{"formula": "Ca4GeS5", "sg": "I4, No. 79", "xc": "HISS+SOC", "remark": "doubtful", "electron band mass [m₀]": 0.42}
{"formula": "V2TiBaO8", "sg": "C2/m, No. 12", "xc": "PBEsol", "electron band mass [m₀]": 1.04}
{"formula": "TeSeO6", "sg": "Pnn2, No. 34", "xc": "PBEsol", "electron band mass [m₀]": 0.40}
{"formula": "Zn6TeS4Se", "sg": "Cm, No. 8", "xc": "r2SCAN", "electron band mass [m₀]": 0.17}
{"formula": "TlLuK2I6", "sg": "R3, No. 146", "xc": "MVS", "electron band mass [m₀]": 0.75}
{"formula": "IrNaRbCsCl6", "sg": "F-43m, No. 216", "xc": "WC", "electron band mass [m₀]": 0.65}
{"formula": "Zn3CdMg2S6", "sg": "P3m1, No. 156", "xc": "HLE17", "electron band mass [m₀]": 0.27}
{"formula": "TlLi2NO4", "sg": "I-42m, No. 121", "xc": "LDA", "electron band mass [m₀]": 0.74}